Simulation summary

The (01-12) surface of Rb2PrTe2Br (P-3m1) (against: GaAs) was studied in band alignment (HSE06, as a correction to r²SCAN+rVV10) (remark: 4f levels left out), where its ΔE_c relative to GaAs (HSE06, most stable surface) equals 1.25 eV, its hole barrier height Φ_h from GaAs (HSE06, most stable facet) equals -0.52 eV and its minimum band offset relative to GaAs (HSE06) equals -0.52 eV.